MoV2S5Te (P3m1) was studied in r2SCAN+D3(BJ), where its density of states within about 0.2 eV of the Fermi level equals 0.256 states/eV per atom, its spin polarisation near the Fermi level equals -66.92 % and its largest spin moment on one atom equals 0.926 μB.

PtPd3 intermetallic (Pm-3m) (on the lattice of PtNi3) was studied in PBEsol, where its density of states within about 0.2 eV of the Fermi level equals 1.363 states/eV per atom and its mean Fermi velocity equals 3.831 10⁵ m/s.

InTlBi2 intermetallic (I-42d) was studied in PBEsol, where its density of states within about 0.2 eV of the Fermi level equals 0.168 states/eV per atom.

Within SOGGA, Zr4N3 (R-3m) (on the lattice of Ti4N3) is found to have a density of states within about 0.2 eV of the Fermi level of 0.424 states/eV per atom.

Within PBEsol, Ta2ZnC (tantalum zinc carbide) (R-3m) is found to have a density of states within about 0.2 eV of the Fermi level of 0.312 states/eV per atom, a mean Fermi velocity of 3.635 10⁵ m/s, a shear modulus (Hill average) of 98.89 GPa, a Young's modulus (Hill average) of 254.1 GPa, an elastic constant C11 of 370.2 GPa and an elastic constant C12 of 138.4 GPa.

Within PBEsol, Sc3As2S (P-3m1) (+2.4% biaxial strain in the (0001) plane) is found to have a density of states within about 0.2 eV of the Fermi level of 0.316 states/eV per atom, an energy relative to the unstrained cell of 11.14 meV/atom and a mean in-plane stress, positive in tension of 3.817 GPa.

Cu2PtNiAl2 intermetallic (P4mm) was studied in LAK, where its density of states within about 0.2 eV of the Fermi level equals 0.384 states/eV per atom.

Within vdW-DF3-opt2, Hf2LiGa intermetallic (Fm-3m) is found to have a density of states within about 0.2 eV of the Fermi level of 0.486 states/eV per atom and a mean Fermi velocity of 3.405 10⁵ m/s.